Simulation summary

At the DFT (PBE) level, GeSiO4 [Cmmm] shows a lattice constant a of 6.144 Å, a lattice constant b of 6.207 Å, a lattice constant c of 2.809 Å, a density of 5.106 g/cm³, a mean distance to the nearest neighbour of 1.829 Å and a shortest distance between two atoms of 1.815 Å.

At the DFT (PBE) level, substitutional antimony on the germanium site in monoclinic Si2GeO6 [#5] (substituted fraction x = 1/4) shows a net spin moment of the cell of 1 μB and a largest spin moment on one atom of 0.239 μB.

At the DFT (PBE) level, Ta substituting for Zr (site 1 of 2) in Zr2GeSiO8 [I-4] (1 in 8) shows a substitution energy of 3.6 eV.

At the DFT (r2SCAN) level, a (10-10) thin film of MnPdGe (≈10 Å thick, Pd → Pt substitution at the outermost Pd sites) shows a density of states within about 0.2 eV of the Fermi level of 0.325 states/eV per atom, a spin polarisation near the Fermi level of 5.39 % and a largest spin moment on one atom of 3.981 μB.

At the PW91 level, Ga substituting for Al (site 1 of 3) in HfAl3 [C2/m] (1 in 24) (remark: doubtful: it includes the strain energy of another functional's geometry) shows a substitution energy of 0.0 eV.

According to DFT (PBE), scheelite-type CaWO4(001) (slab thickness = 8.6 Å) has an electron affinity of 3.6 eV.

According to DFT (r2SCAN), TaNbV4N6 [Amm2] has a density of 8.376 g/cm³, a mean distance to the nearest neighbour of 2.087 Å, a lattice constant a of 5.324 Å, a lattice constant b of 8.490 Å, a lattice constant c of 4.927 Å and a mean distance from Nb to its 6 nearest neighbours of 2.136 Å.

At the DFT (PBE) level, kieserite-type MgH2SeO5 [C2/c] shows a hole mass (harmonic mean over directions) of 3.140 m_e.

At the DFT (PBE) level, the (010) surface of Ge4SSeTe2 [Cm] (4.0 Å film) (remark: doubtful: it includes the strain energy of another functional's geometry) shows a surface energy of 0.1 J/m².

According to WC, the (0001) surface of AuAg3 [P63/mmc] (7.2 Å film) (remark: doubtful) has a density of states within about 0.2 eV of the Fermi level of 0.452 states/eV per atom.

At the DFT (LDA) level, a sheet of AsN [Cmc21] (3 layers) shows an electron affinity of 3.7 eV.

According to DFT (PBE), Li2TaNbO6 [R3] has an energy of mixing from LiTaO3 and LiNbO3 in the R3c structure of 2.263 meV/atom.

According to hybrid DFT (HSE06), cubic ordered AlSb0.25As0.75 [#215] has a calculated band gap of 1.4 eV.

According to rev-vdW-DF2, a freestanding sheet of monoclinic ordered W0.5Mo0.5Se1.5Te0.5 [#12] (1L) has a hole mass (harmonic mean over directions) of 0.591 m_e.

At the PET-OMAD-S (machine-learned potential) level, monoclinic TiTaGe2Si2 [#5] shows a bulk modulus of 149 GPa.

At the r²SCAN+rVV10 level, a sheet of PbSnSe3 [P3m1] (3 layers) shows a density of states within about 0.2 eV of the Fermi level of 0.248 states/eV per atom.